| crystal | symmetry | system | method | remark | transition level above the valence band top at a hydrostatic volume change of -1.5% (0/-1) [eV] | transition level above the valence band top at a hydrostatic volume change of +1.5% (0/-1) [eV] | transition level above the valence band top at -2% biaxial strain in the (001) plane (0/-1) [eV] | transition level above the valence band top at +2% biaxial strain in the (001) plane (0/-1) [eV] | transition level above the valence band top at -1% strain under uniaxial stress along [100] (0/-1) [eV] | transition level above the valence band top at +1% strain under uniaxial stress along [100] (0/-1) [eV] |
|---|---|---|---|---|---|---|---|---|---|---|
| α-Al₂O₃ | R3̄c | Ge replacing Al next to a H interstitial, lowest-energy structure taken separately for each charge | DFT-HSE06 | the supercell may bias an open shell's anisotropy; not checked against measurements | 5.978 | 5.698 | 5.930 | 5.536 | 5.851 | 5.783 |
| rutile GeO₂ | - | Cu replacing Ge, lowest-energy structure taken separately for each charge | DFT-HSE06 | the supercell may bias an open shell's anisotropy; not checked against measurements | 0.324 | 0.370 | 0.301 | 0.413 | 0.346 | 0.361 |